crystal  space group  system  theory  remark  result
MnSe (manganese monoselenide)  -  (001)-oriented slab, with a thickness of about 8 Å  DFT-PBE  not the ground state  theoretical E<sub>g</sub> 0.00 eV
WTaSe<sub>4</sub>  Pmmn, orthorhombic  -  PBE+D3(BJ)  doubtful  electronic density of states near the Fermi level (within about 0.4 eV) 0.450 states/eV per atom